## NbInO$_3$ in R-3, No. 148
HSEsol results
E$_{form}$: -2.19 eV/atom

## Tl9SbTe6 in I4, (130) surface
r2SCAN+rVV10 results
remark: perhaps lowered by a distortion
γ$_{surf}$: 0.35 J m⁻²